Computed values

When Pb at the Al position in C15 CaAl$_2$ (1 in every 16 substituted) is calculated with r2SCAN meta-GGA, the cell parameter a is 8.049 Å, the ⟨d⟩ from the doped site to its 6 NNs is 2.981 Å and the atomic volume change ΔΩ/Ω$_0$ is 2.351 %. We ran DFT (PBE) on CuGaSSe in P3m1 and found that its cell parameter a is 3.938 Å, its c-axis lattice parameter is 6.412 Å, its D$_{calc}$ is 4.712 g/cm³, its mean nearest-neighbor separation is 2.355 Å and its shortest interatomic distance is 2.324 Å. We ran r2SCAN meta-GGA on Ga at the Al position in Nb$_2$CAl in R-3m (14.3% Ga-doped) and found that its cell parameter a is 3.120 Å, its c-axis lattice parameter is 21.04 Å, its ⟨d⟩ from the doped site to its 12 NNs is 3.048 Å and its atomic volume change ΔΩ/Ω$_0$ is -0.122 %. We ran DFT (PBEsol) on Bi at the Sn position in SnGe$_4$Si in P1 (1 in every 6 substituted) and found that its cell parameter a is 6.678 Å, its cell length b is 7.104 Å, its c-axis lattice parameter is 7.082 Å, its ⟨d⟩ from the doped site to its 4 NNs is 2.758 Å and its atomic volume change ΔΩ/Ω$_0$ is 1.030 %. We ran DFT (PBEsol) on Pt$_{10}$Tl$_2$AsP in Pmmm and found that its cell parameter a is 3.988 Å, its cell length b is 7.111 Å, its c-axis lattice parameter is 7.977 Å, its D$_{calc}$ is 18.10 g/cm³, its mean nearest-neighbor separation is 2.551 Å and its average distance d$_{avg}$ from Tl to the 12 nearest atoms is 2.876 Å. When Si$_5$C$_4$Ge in Cm is calculated with r2SCAN meta-GGA, the cell parameter a is 10.77 Å, the cell length b is 3.172 Å and the c-axis lattice parameter is 8.001 Å. We ran DFT (PBEsol) on N at the O position (site 2 of 4) in HfNbTi$_2$O$_8$ (hafnium niobium titanium oxide) in Cmm2 (1 in every 16 substituted) and found that its cell parameter a is 6.623 Å, its cell length b is 6.680 Å, its c-axis lattice parameter is 6.083 Å, its ⟨d⟩ from the doped site to its 3 NNs is 1.965 Å and its atomic volume change ΔΩ/Ω$_0$ is -0.031 %. In experiments on Ta0.5Hf0.5C (alloy, rock salt, Fm-3m), the density is 13.6 g/cm³ (X-ray diffraction). We ran DFT (PBEsol) on HfTaC$_2$ (hafnium tantalum carbide) in P4/mmm and found that its cell parameter a is 3.198 Å, its c-axis lattice parameter is 4.501 Å, its D$_{calc}$ is 13.83 g/cm³, its mean nearest-neighbor separation is 2.251 Å and its shortest interatomic distance is 2.251 Å.